{"formula": "Bi3PoCl7", "sg": "#156", "xc": "r²SCAN+rVV10", "electron mass (in the ab plane) [m_e]": 0.38, "electron mass (along c) [m_e]": 2.6}
{"formula": "Cs2AgHoCl6", "sg": "#225", "xc": "HSE", "remark": "4f levels left out", "calculated least direct gap [eV]": 5.86}
{"formula": "C12H30Cl2N2NiO6", "sg": "#2", "xc": "r²SCAN+rVV10 shifted to the HSE06 gap", "onset of direct absorption at 1 per μm [eV]": 6.55, "calculated onset above band gap [eV]": 1.32, "onset of direct absorption at 10 per μm [eV]": 6.78, "direct absorption at 589 nm [per μm]": 0.00, "efficiency of an ideal solar cell 0.5 μm thick by direct absorption [%]": 0.0}
{"formula": "NiMn2O6", "sg": "#162", "xc": "r²SCAN+U+rVV10", "volume [Å³ per atom]": 10.2}
{"formula": "Cs2KAg3As2", "sg": "#166", "xc": "r²SCAN+rVV10", "quadrupole coupling size (As) [MHz]": 22.2, "highest NQR line (As) [MHz]": 11.1}
{"formula": "FrTlTe2", "sg": "I4/mcm", "xc": "r²SCAN+rVV10", "calculated least direct gap [eV]": 1.06, "calculated band gap with spin-orbit coupling [eV]": 0.20, "calculated least direct gap with spin-orbit coupling [eV]": 1.07}
{"formula": "Eu3US6", "sg": "#148", "xc": "r²SCAN+rVV10", "site moments (Eu) [μB]": 6.56}
{"formula": "NbSnSb", "sg": "#69", "case": "121Sb Mössbauer effect", "xc": "r²SCAN", "isomer shift against InSb (Sb) [mm/s]": 0.09, "quadrupole coupling (Sb) [mm/s]": 7.87, "field gradient Vzz (Sb) [×10²¹ V/m²]": -17.9, "field gradient's asymmetry (Sb)": 0.55}